Compound & System & Functional & Interatomic distance from Co to the ligand's C donor atom [Å] & Minimum Co–O(H2O) bond distance [Å] & Longest Co–O(H2O) bond [Å] \\
\hline
[Co(CN)(H$_2$O)$_5$]⁺ cation in water & octahedral, quartet, ligand bound by 1 C; ligand, in any protonation state: cyanide & B3LYP-D4/C-PCM with no outer waters & 2.073 & 2.142 & 2.168 \\